Calculations on the SrZrO3/KNbO3 heterojunction (substrate: SrZrO3(001)) with a dielectric-dependent hybrid with spin–orbit coupling (remark: this method failed a lab check: barrier for electrons) yield an Ec(KNbO3) - Ec(SrZrO3) of -2.45 eV.
With HSE06 with spin–orbit coupling, we obtain for the GaAs/GaP heterojunction (substrate: GaAs0.125P0.875(110)) an Ec(GaP) - Ec(GaAs) of 0.222 eV, an Ev(GaAs) - Ev(GaP) of 0.748 eV, a theoretical energy gap of GaAs of 1.23 eV and a theoretical energy gap of GaP of 2.20 eV.